## NaLi3Zn2I8 [P-4]
G₀W₀@r2SCAN (with r2SCAN's spin-orbit coupling added) results
calculated least direct gap by G0W0 with spin-orbit coupling: 5.40 eV
calculated excess of the least direct gap over the band gap by G0W0 with spin-orbit coupling: 0.00 eV

## Ba2MgH6 [P-3m1]
G₀W₀@r2SCAN (with r2SCAN's spin-orbit coupling added) results
calculated least direct gap by G0W0 with spin-orbit coupling: 4.99 eV
calculated excess of the least direct gap over the band gap by G0W0 with spin-orbit coupling: 0.09 eV

## Ga1 P1 Si3 [Pmn2$_1$]
G₀W₀@r2SCAN (with r2SCAN's spin-orbit coupling added) results
calculated least direct gap by G0W0 with spin-orbit coupling: 1.57 eV
calculated excess of the least direct gap over the band gap by G0W0 with spin-orbit coupling: 0.06 eV

## beta-Tl$_2$TeO$_3$
G₀W₀@r2SCAN (with r2SCAN's spin-orbit coupling added) results
calculated least direct gap by G0W0 with spin-orbit coupling: 3.48 eV
calculated excess of the least direct gap over the band gap by G0W0 with spin-orbit coupling: 0.03 eV

## CsNa2As [Fm-3m]
G₀W₀@r2SCAN (with r2SCAN's spin-orbit coupling added) results
calculated least direct gap by G0W0 with spin-orbit coupling: 1.73 eV
calculated excess of the least direct gap over the band gap by G0W0 with spin-orbit coupling: 0.00 eV

## Hg2 O2 Sr1 [C2/m]
G₀W₀@r2SCAN (with r2SCAN's spin-orbit coupling added) results
calculated least direct gap by G0W0 with spin-orbit coupling: 3.35 eV
calculated excess of the least direct gap over the band gap by G0W0 with spin-orbit coupling: 0.36 eV

## Ba2 H6 Ni1 [C2/m]
G₀W₀@r2SCAN (with r2SCAN's spin-orbit coupling added) results
calculated least direct gap by G0W0 with spin-orbit coupling: 3.03 eV
calculated excess of the least direct gap over the band gap by G0W0 with spin-orbit coupling: 0.06 eV

## H1 O3 Sb1 [Fdd2]
G₀W₀@r2SCAN (with r2SCAN's spin-orbit coupling added) results
calculated least direct gap by G0W0 with spin-orbit coupling: 4.20 eV
calculated excess of the least direct gap over the band gap by G0W0 with spin-orbit coupling: 0.00 eV

## Br1 Cs2 I5 [R3m]
G₀W₀@r2SCAN (with r2SCAN's spin-orbit coupling added) results
calculated least direct gap by G0W0 with spin-orbit coupling: 3.58 eV
calculated excess of the least direct gap over the band gap by G0W0 with spin-orbit coupling: 0.30 eV

## F6 Pt1 Sn1 [R$\bar{3}$]
G₀W₀@r2SCAN (with r2SCAN's spin-orbit coupling added) results
calculated least direct gap by G0W0 with spin-orbit coupling: 3.69 eV
calculated excess of the least direct gap over the band gap by G0W0 with spin-orbit coupling: 0.07 eV

## Na1 O1 Sb1 Sr2 [P4/mmm]
G₀W₀@r2SCAN (with r2SCAN's spin-orbit coupling added) results
calculated least direct gap by G0W0 with spin-orbit coupling: 1.45 eV
calculated excess of the least direct gap over the band gap by G0W0 with spin-orbit coupling: 0.00 eV

## As1 Ba2 I1 [R$\bar{3}$m]
G₀W₀@r2SCAN (with r2SCAN's spin-orbit coupling added) results
calculated least direct gap by G0W0 with spin-orbit coupling: 2.25 eV
calculated excess of the least direct gap over the band gap by G0W0 with spin-orbit coupling: 0.00 eV

## CaV2O6 [C2/m]
G₀W₀@r2SCAN (without spin-orbit coupling, for such light atoms) results
calculated least direct gap by G0W0 with spin-orbit coupling: 4.42 eV
calculated excess of the least direct gap over the band gap by G0W0 with spin-orbit coupling: 0.08 eV

## KI [Fm-3m]
G₀W₀@r2SCAN (with r2SCAN's spin-orbit coupling added) results
calculated least direct gap by G0W0 with spin-orbit coupling: 6.27 eV
calculated excess of the least direct gap over the band gap by G0W0 with spin-orbit coupling: 0.00 eV

## CsSnIF2 [Cm]
G₀W₀@r2SCAN (with r2SCAN's spin-orbit coupling added) results
calculated least direct gap by G0W0 with spin-orbit coupling: 5.76 eV
calculated excess of the least direct gap over the band gap by G0W0 with spin-orbit coupling: 0.22 eV

## F4 Rb1 Sb1 [P2$_1$/m]
G₀W₀@r2SCAN (with r2SCAN's spin-orbit coupling added) results
calculated least direct gap by G0W0 with spin-orbit coupling: 7.26 eV
calculated excess of the least direct gap over the band gap by G0W0 with spin-orbit coupling: 0.02 eV

## As1 Cl1 Sr2 [R$\bar{3}$m]
G₀W₀@r2SCAN (with r2SCAN's spin-orbit coupling added) results
calculated least direct gap by G0W0 with spin-orbit coupling: 2.49 eV
calculated excess of the least direct gap over the band gap by G0W0 with spin-orbit coupling: 0.00 eV

## Cd1 I2 O6 [P2$_1$2$_1$2$_1$]
G₀W₀@r2SCAN (with r2SCAN's spin-orbit coupling added) results
calculated least direct gap by G0W0 with spin-orbit coupling: 5.42 eV
calculated excess of the least direct gap over the band gap by G0W0 with spin-orbit coupling: 0.13 eV

## defect chalcopyrite CdAl$_2$Te$_4$
G₀W₀@r2SCAN (with r2SCAN's spin-orbit coupling added) results
calculated least direct gap by G0W0 with spin-orbit coupling: 2.75 eV
calculated excess of the least direct gap over the band gap by G0W0 with spin-orbit coupling: 0.00 eV

## BaHg2O2 [Cmcm]
G₀W₀@r2SCAN (with r2SCAN's spin-orbit coupling added) results
calculated least direct gap by G0W0 with spin-orbit coupling: 3.18 eV
calculated excess of the least direct gap over the band gap by G0W0 with spin-orbit coupling: 0.26 eV

## ZnBe2I4Br2 [P-4n2]
G₀W₀@r2SCAN (with r2SCAN's spin-orbit coupling added) results
calculated least direct gap by G0W0 with spin-orbit coupling: 5.22 eV
calculated excess of the least direct gap over the band gap by G0W0 with spin-orbit coupling: 0.00 eV

## KLiNb2O6 [R3]
G₀W₀@r2SCAN (with r2SCAN's spin-orbit coupling added) results
calculated least direct gap by G0W0 with spin-orbit coupling: 4.60 eV
calculated excess of the least direct gap over the band gap by G0W0 with spin-orbit coupling: 0.03 eV

## Cs2 F4 O2 Os1 [I4/mmm]
G₀W₀@r2SCAN (with r2SCAN's spin-orbit coupling added) results
calculated least direct gap by G0W0 with spin-orbit coupling: 5.12 eV
calculated excess of the least direct gap over the band gap by G0W0 with spin-orbit coupling: 0.00 eV

## Bi1 H1 Rb2 [Pnma]
G₀W₀@r2SCAN (with r2SCAN's spin-orbit coupling added) results
calculated least direct gap by G0W0 with spin-orbit coupling: 1.39 eV
calculated excess of the least direct gap over the band gap by G0W0 with spin-orbit coupling: 0.00 eV